MgMnSe₂ (P-4m2) (+2% biaxial strain in the (001) plane, other dimensions held) was studied in AM05 (remark: doubtful), where its average electron effective mass equals 2.00 mₑ.
Within mBJ, Ga₂AlN₂P (Imm2) is found to have an average electron effective mass of 0.24 mₑ.